Simulation summary

one molecule of H2S on a freestanding graphene monolayer missing two fused six-membered rings (10 atoms), with one hydrogen atom on each of the 8 pore-edge atoms was studied in r2SCAN+rVV10 (remark: a lower path may be missing), where its zero-point correction to the energy relative to the free gas (at the transition state for passing through) equals 0.059 eV.
Within r2SCAN+rVV10, one HF molecule on free-standing monolayer hexagonal BN with a 13-atom nanopore (the three rings meeting at one B) whose 9 rim atoms each bear a single H is found to have a zero-point correction to the energy relative to the free gas (at the transition state for passing through) of 0.042 eV.